First-principles data

Task: estimate the transition-state theory on rev-vdW-DF2//r2SCAN+rVV10 result for benzenethiol adsorbed on a-Al2O3 with an OH site density of 7.2 sites/nm² (in-plane cell area 1.11 nm²) (remark: not checked against measurements; one patch of a glass that a learned potential made; the slab has a lower form).
Answer: Arrhenius parameter Ea of molecular desorption at 250 °C 0.86 eV, lg(k_des/s⁻¹), molecular desorption, T = 150 °C 7.3, lg(k_des/s⁻¹), molecular desorption, T = 250 °C 9.3, lg(k_des/s⁻¹), molecular desorption, T = 350 °C 10.6 and lg(k_des/s⁻¹), molecular desorption, T = 450 °C 11.5

Q: What does HSE06 on r2SCAN+rVV10 geometries give for an R-type MoS2 homobilayer with AbA BcB stacking (P⊥ = 1 GPa, sites bottom → top, anions uppercase) (remark: not checked against measurements)?
A: The EVB(K) − E_(VB−1)(K) is 71 meV and the electrostatic potential offset Δφ of the upper layer relative to the lower (averaged over atomic positions) is -63.3 mV.

Q: What does LAK on r2SCAN geometries give for a Zn atom (bonded to 4 O; 1.99 Å from the defect) at an O vacancy (charge +2; the missing O was bonded to 2 In and 1 Zn; nearest metals Zn at 2.0 Å, In at 2.1 Å, In at 2.3 Å, Zn at 2.7 Å and Zn at 3.1 Å) in amorphous InGaZnO4 (remark: such values missed their lab check; a learned potential made the glass)?
A: The C_Q (e²qQ/h) of ⁶⁷Zn is 25.6 MHz.

Task: estimate the LAK on r2SCAN geometries result for 4H-SiC (P63mc) doped with phosphorus to 1.3×10²¹ cm⁻³ (2.78% of the carbon sites) (neutral dopants periodically arranged on hexagonal sites (4 Si neighbors, symmetry 3m), undoped lattice constants from r2SCAN, SOC omitted) (remark: the same calculation in HSE06 missed its lab check; another form is close in energy, and other methods may prefer it).
Answer: free-carrier optical mass for light polarised along c (rigid-band host, equal electron concentration) 0.707 mₑ and optical effective mass normal to c of the undoped host at the same electron density in the rigid-band approximation 0.387 mₑ